Simulation summary

compound	system	theory	remark	core-level Ge 2p binding-energy shift (relative to the perfect crystal) [eV]
alpha-germanium	As_Ge-Si_Ge, at the measured lattice, charge +1, atom: Ge with 3 Ge at 2.45 to 2.46 Å and 1 As at 2.50 Å, 2.5 Å from the defect	HSE06 ΔSCF on r2SCAN geometries	such values missed their lab check; one k-point can split like atoms by about 0.3 eV	0.58